First-principles data

Calculations on Al2Te4V in R-3m, rhombohedral with r²SCAN+rVV10 yield a largest atomic magnetic moment of 2.56 Bohr magnetons, a spontaneous magnetization of 0.00 T and an energy of the lowest non-ferromagnetic order relative to the ferromagnetic state of -5 meV per magnetic atom.
When As2Fe4O11 (P-1) is measured, the density is 4.867 g/cm³ (angelellite). With r²SCAN+U, we obtain for angelellite (As2Fe4O11) a mass per unit volume of 4.77 g/cc and an energy relative to competing phases of -2 meV/atom.
Calculations on the (11-21) surface of ScCuGe in P-62m with RPBE yield a H adsorption energy (RPBE) of -0.69 eV.
With r²SCAN, we obtain for the (111) surface of Zn3N2 in Ia-3 (remark: on (111), C next to Zn, H to N and Zn) a r2SCAN E_act for CH4_ads dissociation of 0.96 eV, a CH4 dissociation barrier starting from the gas-phase molecule at the r2SCAN level of 0.87 eV and an ETS for CH4 dissociation in r2SCAN of 0.87 eV.
Calculations on Nb2WRe5N12 in P321 with r²SCAN yield a modulus of rigidity of 150 GPa and an elastic modulus (E) of 375 GPa.
Calculations on GdLa3O24W6 in P1, triclinic with r²SCAN yield a mass per unit volume of 6.82 g/cc, an energy relative to competing phases of 26 meV/atom and a cohesive energy per atom of 6.71 eV atom⁻¹.
With r²SCAN, we obtain for As2Hf in P4/nmm, tetragonal a mass per unit volume of 9.66 g/cc, an energy relative to competing phases of 22 meV/atom, a cohesive energy per atom of 4.88 eV atom⁻¹ and an electronic DOS g(EF) of 0.34 per eV per atom.
Calculations on the (1 0 0) facet of BiPtTe in P2_13, cubic (slab: large) with BEEF-vdW, on RPBE's structures yield a H adsorption energy (BEEF-vdW) of -0.11 eV, an adsorption energy ΔE_ads of CO calculated with the BEEF-vdW functional of -0.65 eV and a hydrogen adsorption energy minus CO adsorption energy calculated with the BEEF-vdW functional of 0.54 eV.